Simulation summary

When Al2 As3 Ga1 (Pmn21) is calculated with HSE06 hybrid DFT, the lattice constant a is 4.020 Å, the lattice constant b is 12.06 Å, the lattice constant c is 5.678 Å, the density is 4.204 g/cm³, the mean distance to the nearest neighbour is 2.459 Å and the shortest distance between two atoms is 2.459 Å.
When Sb substituting for Ta in rock-salt TaC (Fm-3m) (1 in 27) is calculated with r2SCAN meta-GGA, the lattice constant a is 4.474 Å, the mean distance from the doped site to its 6 nearest neighbours is 2.244 Å and the change in volume per atom is 0.821 %.
We ran r2SCAN meta-GGA on Cu3 Ge4 La2 Pt1 (P-4m2) and found that its lattice constant a is 4.278 Å and its lattice constant c is 10.09 Å.
When Ag substituting for Mg in Mg2Sn2P3As (C2) (1 in 12) is calculated with r2SCAN meta-GGA, the lattice constant a is 12.96 Å, the lattice constant b is 5.934 Å, the lattice constant c is 5.990 Å, the mean distance from the doped site to its 4 nearest neighbours is 2.521 Å and the change in volume per atom is -0.299 %.
When Cd3 Mg3 S2 Se4 (Cm) is calculated with r2SCAN meta-GGA, the lattice constant a is 15.52 Å, the lattice constant b is 4.224 Å and the lattice constant c is 9.995 Å.
When Ta replacing Mo (site 1 of 3) in C7 Mo5 W2 (P-6m2) (6.67% Ta-doped) is calculated with r2SCAN meta-GGA, the lattice constant a is 2.916 Å, the lattice constant c is 19.79 Å, the mean distance from the doped site to its 6 nearest neighbours is 2.229 Å and the change in volume per atom is 0.489 %.
When As2 Bi1 Sb1 (Pm) is calculated with r2SCAN meta-GGA, the lattice constant a is 4.460 Å, the lattice constant b is 4.127 Å, the lattice constant c is 6.081 Å, the density is 7.170 g/cm³, the mean distance to the nearest neighbour is 2.738 Å and the mean distance from As to its 6 nearest neighbours is 3.062 Å.
We ran r2SCAN+D3(BJ) on HfTiS2Se2 (P2/m) and found that its lattice constant a is 5.976 Å, its lattice constant b is 3.584 Å, its lattice constant c is 6.206 Å, its density is 5.603 g/cm³, its mean distance to the nearest neighbour is 2.498 Å and its mean distance from Ti to its 6 nearest neighbours is 2.524 Å.
When Te replacing Se in Cd2 Pb2 S3 Se1 (R-3m) (1/4 substitution) is calculated with r2SCAN meta-GGA, the lattice constant a is 4.076 Å, the lattice constant c is 40.34 Å, the mean distance from the doped site to its 6 nearest neighbours is 3.124 Å and the change in volume per atom is 1.198 %.
When Se6 Sn2 V1 (P-31m) is calculated with r2SCAN+D3(BJ), the lattice constant a is 6.537 Å, the lattice constant c is 5.929 Å, the density is 5.769 g/cm³, the mean distance to the nearest neighbour is 2.553 Å and the mean spacing of the layers is 5.929 Å.
When Sc3HfC2S2 (P3m1) is calculated with r2SCAN meta-GGA, the lattice constant a is 3.428 Å and the lattice constant c is 11.95 Å.
We ran r2SCAN meta-GGA on Zn replacing Al in Al2 Ge1 Ni5 (C2/m) (1/8 substitution) and found that its lattice constant a is 5.214 Å, its lattice constant b is 5.213 Å, its lattice constant c is 7.204 Å, its mean distance from the doped site to its 12 nearest neighbours is 2.532 Å and its change in volume per atom is -0.174 %.